crystal, case, method, vertical position of P above the clean surface's outermost atoms [angstrom], off-site relaxation distance of phosphorus [angstrom], P–N NN distance [angstrom], P–Ti NN distance [angstrom], Bader effective charge of P [e], largest shift in a host atom's position [angstrom]
P in place of one Ti atom 0.2 Å below the TiN(100) surface, P relaxes off the site, rev-vdW-DF2, 1.01, 1.62, 1.76, 2.38, 1.08, 0.20